* In7AlSb8 (Amm2), neutral Al-on-Sb antisite (site 4 of 4), 32-atom cell, from the pure elements: PET-OMat-S (machine-learned potential) formation energy 1.61 eV